First-principles data

| Formula | Space group | System | Functional | Remark | Result |
|---|---|---|---|---|---|
| CoAgAl2 | P4/mmm | neutral Co-on-Ag antisite, under -2.4% of biaxial strain in the (001) plane (on the ordered crystal's own axes), 32-atom cell | PBEsol | - | density of states within about 0.4 eV of the Fermi level 0.455 states/eV per atom; spin polarisation near the Fermi level 9.29 %; largest spin moment on one atom 0.321 μB |
| GeSb2Se2Te2 | R-3m | As substituting for Se, 1 in 8 | LDA | - | density of states within about 0.4 eV of the Fermi level 0.326 states/eV per atom |
| 1T''-NbTe<sub>2</sub> | - | neutral Nb vacancy (site 1 of 2), calculated in a cell of 27 atoms | PBE | - | density of states within about 0.4 eV of the Fermi level 0.512 states/eV per atom |
| GdB<sub>12</sub> | Fm-3m | - | r²SCAN+rVV10 | - | density of states within about 0.4 eV of the Fermi level 0.076 states/eV per atom; spin polarisation near the Fermi level -9.17 %; largest spin moment on one atom 6.729 μB |
| ScTaB4 | Pmmm | Zr substituting for Sc, 1 in 4 | PBE | - | density of states within about 0.4 eV of the Fermi level 0.146 states/eV per atom |
| NbW2C2N | P3m1 | - | LDA | - | density of states within about 0.4 eV of the Fermi level 0.194 states/eV per atom |
| MoVTe<sub>4</sub> | P-6m2 | Sb replacing Te (next to 3 Mo), doped with 25% antimony | PBE | - | density of states within about 0.4 eV of the Fermi level 0.699 states/eV per atom; spin polarisation near the Fermi level -10.07 %; net spin moment of the cell 0.763 μB; largest spin moment on one atom 0.775 μB |
| TaNbP2 | Pmm2 | - | PBE | - | density of states within about 0.4 eV of the Fermi level 0.230 states/eV per atom |
| RuC<sub>2</sub> | Pmmn | neutral C vacancy, calculated in a cell of 24 atoms | PBEsol | - | density of states within about 0.4 eV of the Fermi level 0.468 states/eV per atom |
| Pt<sub>2</sub>SSe<sub>2</sub>Te | Pm | - | LDA | - | density of states within about 0.4 eV of the Fermi level 0.292 states/eV per atom |
| Td-WTe<sub>2</sub> | - | I replacing Te (site 1 of 4), doped with 12.5% iodine | PBE+D3(BJ) | - | density of states within about 0.4 eV of the Fermi level 0.305 states/eV per atom |
| AuIn<sub>2</sub> | P4/nmm | - | PBE | doubtful | density of states within about 0.4 eV of the Fermi level 0.374 states/eV per atom |
| MnFePtNi5 | Immm | Cu substituting for Pt, 1 in 4 | PBEsol | - | density of states within about 0.4 eV of the Fermi level 0.848 states/eV per atom; spin polarisation near the Fermi level -24.67 %; net spin moment of the cell 37.74 μB; largest spin moment on one atom 3.152 μB |
| Pt<sub>5</sub>Pd<sub>2</sub>NiSi<sub>8</sub> | Pm | Ga replacing Si (site 1 of 8), doped with 12.5% gallium | r²SCAN | - | density of states within about 0.4 eV of the Fermi level 0.230 states/eV per atom |
| Ag | Fm-3m | neutral H interstitial, 27-atom cell | PBE | doubtful: the k-mesh, or the interpolation on it, may be too coarse | density of states within about 0.4 eV of the Fermi level 0.255 states/eV per atom |
| ordered Ta<sub>0.5</sub>Nb<sub>0.5</sub>C | P-6m2 | - | PBEsol | - | density of states within about 0.4 eV of the Fermi level 0.388 states/eV per atom |